First-principles data

- rock-salt PbTe (Fm-3m, No. 225), V_Te^{×} center, 32-atom cell: DFT-PBEsol mean outward shift of the defect site's first shell of neighbours -0.117 Å, largest shift of a host atom 0.452 Å